Task: estimate the LAK on r2SCAN geometries result for an O atom (bonded to 4 Zn; 3.23 Å from the defect) at an O vacancy (charge 0; the missing O was bonded to 4 Zn; nearest metals Zn at 1.5 Å, Zn at 1.8 Å, Zn at 1.9 Å, Zn at 3.2 Å and Zn at 3.3 Å) in amorphous In-Ga-Zn oxide (In:Ga:Zn = 1:1:4) (remark: such values missed their lab check; a learned potential made the glass).
Answer: ¹⁷O C_Q -1.76 MHz

Task: estimate the r2SCAN on PBEsol geometries result for nickel atoms randomly occupying aluminum lattice sites in Ni₂Al₃ (P3̄m1, trigonal) (Al-site fraction 20%, overall site fraction 12.0/100).
Answer: rough proportion of the projected density of states (PDOS) at the Fermi energy due to aluminum 8 % and rough proportion of the projected density of states (PDOS) at the Fermi energy due to nickel 92 %

Q: What does r2SCAN on PBEsol geometries give for randomly located carbon interstitial defects (C_i) in nickel disilicide (NiSi₂) (Fm3̄m, cubic) (c = 12.1/100 per lattice site) (remark: the lattice partly rebuilt itself on relaxing; a cell changed shape, which a film might not allow)?
A: The rough proportion of the projected density of states (PDOS) at the Fermi energy due to nickel is 64 %, the rough proportion of the projected density of states (PDOS) at the Fermi energy due to silicon is 29 % and the rough proportion of the projected density of states (PDOS) at the Fermi energy due to carbon is 6 %.

Task: estimate the transition-state theory on HSE06-D3(BJ)//r2SCAN+rVV10 result for the reaction [C2H3O2]* + Hf(NMe2)4 → NMe2* + [C2H3O2]Hf(NMe2)3* (Hf(NMe2)4 = tetrakis(dimethylamido)hafnium) at a full inhibitor layer of acetic acid (bound by AcOH + OH* → C2H3O2* + H2O; 4.1 per nm²) on OH-terminated a-MoO₃ (4.1 OH/nm²) as a model for molybdenum native oxide (lateral cell area 1.46 nm², under 10 Pa of gas) (remark: not checked against measurements; a lower path may exist; from a constrained structure, not a true saddle; one patch of a glass that a learned potential made; the reference layer relaxed to a lower form; with estimated vibrations).
Answer: log10(k_rev/s⁻¹) at 250 °C 11.8